Calculations on Fe3MgSr4O12 (space group No. 229) with r²SCAN yield a modulus of rigidity of 96 GPa and a Young's modulus of elasticity of 237 GPa.